{"compound": "MgPdAl intermetallic", "space_group": "P-62m, no. 189", "method": "r2SCAN", "volume per atom [Å³ per atom]": 16.2}